{"compound": "bare W-terminated (0001) surface of WC", "system": "reaction MoO2Cl2 → MoO2Cl* + Cl* at a full inhibitor layer of aniline (bound by aniline → C6H6N* + ½ H2; 3.4 per nm²), less one molecule per cell,, 0.88 nm² slab cell, gas phase at 10 Pa", "method": "transition-state theory on optB88-vdW//r2SCAN+rVV10", "remark": "not checked against measurements; an upper limit; the layer has a lower form; with estimated vibrations", "log10(net TOF / s⁻¹) at 250 °C, without competing reactions": 4.2, "log10(net TOF / s⁻¹) at 400 °C, without competing reactions": 4.2, "log10(net TOF / s⁻¹) at 550 °C, without competing reactions": 4.1}